First-principles data

| compound | system | method | Bader effective charge of an individual Hf atom at a distance of 3.0 Å from the defect center [e] | O Bader charge (mean of 2 atoms, 3.3 Å from defect centre) [e] | Bader effective charge of an individual Hf atom at a distance of 3.3 Å from the defect center [e] | Bader effective charge of an individual Hf atom at a distance of 3.4 Å from the defect center [e] | Bader effective charge of an individual O atom at a distance of 3.4 Å from the defect center [e] | Bader effective charge of an individual Hf atom at a distance of 3.6 Å from the defect center [e] |
|---|---|---|---|---|---|---|---|---|
| m-HfO2 | vacancy-H pair (V_Hf–H_i), in the q = -1 charge state | DFT-r2SCAN | 2.65 | -1.30 | 2.65 | 2.65 | -1.30 | 2.64 |